1. TaTiFe4 (F-43m), on the lattice of HfTiFe4: r2SCAN (remark: doubtful) magnetic moment 1.23 μB/atom
2. monoclinic In$_5$P$_3$AsSb (Cm, #8), (001) plane strained biaxially by +2.25%, remaining dimensions unchanged: PBEsol calculated band gap 0.00 eV
3. Ga5Al2P3Sb4 (R3m), at 1.5 GPa: HSE06 calculated smallest direct gap 0.191 eV
4. AgHg2AlTe4 (I-42m): PET-OMat-S (machine-learned potential) lowest optical phonon at the zone centre (negative if imaginary) 23.70 cm⁻¹
5. orthorhombic NbMo$_5$ (Cmmm, #65): HSE03 (remark: without LO-TO splitting) highest zone-center phonon 279 cm-1
6. triclinic Bi$_2$In$_2$S$_5$O (P1, #1), -0.75% isotropic strain within the (010) plane: r2SCAN lattice constant a 6.418 Å, lattice constant b 6.692 Å, lattice constant c 6.811 Å, density 5.875 g/cm³, mean distance to the nearest neighbour 2.379 Å, shortest distance from O to its first shell of neighbours 2.116 Å
7. Sr2Cd3O5 (Cmmm): PET-OMat-S (machine-learned potential) volume 16.6 Å³/atom
8. cubic IrRhCuGa (F$\bar{4}$3m, #216): PET-OMAD-S (machine-learned potential) lowest optical phonon at the zone centre (negative if imaginary) 149.9 cm⁻¹
9. 4H-carborundum, external pressure of 15 GPa: GW (G0W0@HSE06) calculated band gap 3.47 eV [measured: SiC (4H, P63mc) at ambient pressure: band gap 3.25 eV (indirect)]
10. CuAu-ordered AlGaN$_2$: PBEsol transverse speed of sound in a polycrystal 4.861 km/s, elastic Debye temperature 725.1 K
11. monoclinic Cs$_2$HgSnS$_4$ (C2, #5): PBEsol formation energy -0.79 eV/atom
12. monoclinic K$_2$Cd$_2$SPo$_2$ (C2/m, #12): HSE06 formation energy -0.84 eV/atom
13. orthorhombic HfZr$_3$CN$_3$ (Pmm2, #25): r2SCAN (remark: doubtful: the k-mesh, or the interpolation on it, may be too coarse) density of states within about 0.2 eV of the Fermi level 0.300 states/eV per atom
14. Ga2SbBi (I-42d): PET-OMAD-S (machine-learned potential) elastic constant C44 28.59 GPa, Poisson's ratio (Hill average) 0.288, longitudinal speed of sound in a polycrystal 3.318 km/s, transverse speed of sound in a polycrystal 1.809 km/s, elastic Debye temperature 193.3 K
15. orthorhombic BaYCuSe$_3$ (Cmcm, #63): r2SCAN volume 25.9 Å³/atom
16. trigonal Y$_3$PdZn$_2$ (P$\bar{3}$m1, #164): r2SCAN density of states within about 0.2 eV of the Fermi level 0.513 states/eV per atom
17. MgSnO3 (Imma): r2SCAN volume 11.3 Å³/atom
18. Hg2Mg2Se3Te (P-4m2): LDA lowest optical phonon at the zone centre (negative if imaginary) 16.29 cm⁻¹
19. orthorhombic WMoC$_2$ (Pmm2, #25): HISS volume 10.1 Å³/atom
20. trigonal RbAg$_3$Te$_2$ (P$\bar{3}$m1, #164): HSE06 formation energy -0.47 eV/atom
21. monoclinic Ag$_4$SiGeSeS$_5$ (Cm, #8): r2SCAN mean distance from Se to its nearest neighbour 2.402 Å, mean distance from S to its nearest neighbour 2.150 Å
22. trigonal BaPb$_2$ (P$\bar{3}$m1, #164): LDA (remark: without LO-TO splitting) highest zone-center phonon 109 cm-1
23. monoclinic Rb$_2$AuCuSe$_2$ (C2/m, #12): r2SCAN calculated band gap 1.68 eV
24. tetragonal Ti$_3$W$_5$ (I$\bar{4}$m2, #119): PBEsol elastic constant C33 342.7 GPa, elastic constant C44 62.68 GPa, Poisson's ratio (Hill average) 0.362, longitudinal speed of sound in a polycrystal 4.831 km/s, transverse speed of sound in a polycrystal 2.247 km/s, elastic Debye temperature 301.6 K